{"formula": "BaCaMgAs2", "sg": "Cmc21", "xc": "HSE06 + spin-orbit coupling", "intrinsic Seebeck coefficient at 600 K [μV/K]": -174, "intrinsic Seebeck coefficient at 900 K [μV/K]": -162}
{"formula": "SrBiCuOSe₂", "sg": "P2₁/m, monoclinic", "xc": "r²SCAN + spin-orbit coupling", "remark": "The undoped crystal's own electrons and holes change the coefficient by 10 μV/K or more up to 10¹⁸ per cm³ at 600 K and up to 10¹⁹ at 900 K, and the second set's often at heavier doping and lower temperature too. Those values, of which some even have their sign reversed, hang on the gap, and on giving electrons and holes the same relaxation time. r2SCAN usually makes a gap too narrow. HSE06 gives these bands a gap of 1.40 eV", "Seebeck coefficient along the most conductive principal axis at 600 K without doping [μV/K]": -534, "Seebeck coefficient along the most conductive principal axis at 900 K without doping [μV/K]": -362, "Seebeck coefficient S of the undoped material at 600 K along the axis of second-highest conductivity [μV/K]": -65, "Seebeck coefficient S of the undoped material at 900 K along the axis of second-highest conductivity [μV/K]": 11, "Seebeck coefficient α without doping (third most conductive axis, T = 600 K) [μV/K]": 478, "Seebeck coefficient α without doping (third most conductive axis, T = 900 K) [μV/K]": 452}
{"formula": "α-As", "xc": "r²SCAN + spin-orbit coupling", "remark": "The undoped crystal's own electrons and holes change the coefficient by 10 μV/K or more up to 10²⁰ per cm³ at 300 K, up to 10²¹ at 600 K and up to 10²¹ at 900 K, and the second set's often at heavier doping and lower temperature too. Those values hang on the overlap, and on giving electrons and holes the same relaxation time. r2SCAN can close a real gap. HSE06 gives these bands no gap", "undoped thermopower at 300 K with ∇T along a [μV/K]": 19, "undoped thermopower at 600 K with ∇T along a [μV/K]": 31, "undoped thermopower at 900 K with ∇T along a [μV/K]": 32, "Seebeck tensor component Scc at 300 K without doping [μV/K]": -5, "Seebeck tensor component Scc at 600 K without doping [μV/K]": -10, "Seebeck tensor component Scc at 900 K without doping [μV/K]": -19}
{"formula": "3R-WSe₂", "xc": "HSE06 + spin-orbit coupling", "intrinsic Seebeck coefficient at 900 K [μV/K]": -113}